First-principles data

Q: What does DFT-PBEsol give for AgLiCuS2 (I-4m2)?
A: The DOS near EF (about ±0.2 eV) is 0.552 states/eV per atom.

Task: estimate the LAK result for HfWSe5 (I4mm, tetragonal).
Answer: DOS near EF (about ±0.2 eV) 0.560 states/eV per atom